First-principles data

Q: What does MACE-MPA-0 (machine-learned potential) give for GePd5 [Cmme]?
A: The ΔEf is -0.25 eV per atom.